Calculated properties

Q: What does DFT (PBEsol) give for substitutional Cl (on Si) at the (011) twin interface in Strukturbericht C54 TiSi2 (0.88 solute atoms per nm², axes named a < b < c) (remark: not checked against measurements)?
A: The segregation energy from the same sort of site in bulk TiSi2 (negative if bound) (most stable site) is -0.04 eV.